formula; space group; system; method; remark; result
TcCaF6; Fm-3m, cubic; -; GGA-PBEsol; -; "density of states within about 0.2 eV of the Fermi level 1.880 states/eV per atom; shear modulus (Hill average) 23.60 GPa; Young's modulus (Hill average) 62.80 GPa; elastic constant C11 160.9 GPa; elastic constant C12 12.26 GPa; elastic constant C44 8.11 GPa"
Pt2RuSc3; P4/mmm, tetragonal; -; HSEsol; -; density of states within about 0.2 eV of the Fermi level 0.305 states/eV per atom
AuIrLa3(100) surface; Cmcm, orthorhombic; 8.3 Å film; r²SCAN; -; density of states within about 0.2 eV of the Fermi level 0.980 states/eV per atom
Ta2Ti(110) surface; I4/mmm, tetragonal; 7.0 Å film; GGA-PBEsol; -; density of states within about 0.2 eV of the Fermi level 1.616 states/eV per atom
InNbTi2(110) surface; P4/mmm, tetragonal; 4.7 Å film; GGA-PBEsol; -; density of states within about 0.2 eV of the Fermi level 1.414 states/eV per atom
RhCoP; P4/nmm; (101) surface, 9.0 Å film; DFT-LDA; -; "density of states within about 0.2 eV of the Fermi level 1.080 states/eV per atom; spin polarisation near the Fermi level -15.05 %; largest spin moment on one atom 0.704 μB"
Pd2BaSb2(100) surface; P4/nmm, tetragonal; 7.1 Å film; r2SCAN+SOC; -; density of states within about 0.2 eV of the Fermi level 0.666 states/eV per atom
Al2Ni2PtRu; -; (110) surface slab, about 8 Å thick, with Ag for the outermost Al; r²SCAN; -; "density of states within about 0.2 eV of the Fermi level 0.781 states/eV per atom; spin polarisation near the Fermi level -2.01 %; largest spin moment on one atom 1.654 μB"
Pd5V4; I4/mmm, tetragonal; -; r²SCAN; -; density of states within about 0.2 eV of the Fermi level 1.081 states/eV per atom
Mg4In3; P63/m; (0001) surface, 10.6 Å film; DFT-LDA; doubtful; density of states within about 0.2 eV of the Fermi level 0.307 states/eV per atom
Pd6Ca2As3(10-10) surface; P-62m, hexagonal; 18.9 Å film; r2SCAN+SOC; -; density of states within about 0.2 eV of the Fermi level 0.308 states/eV per atom
Bi2SnBa2(100) surface; P4/mbm, tetragonal; 21.0 Å film; r2SCAN+SOC; doubtful; density of states within about 0.2 eV of the Fermi level 0.416 states/eV per atom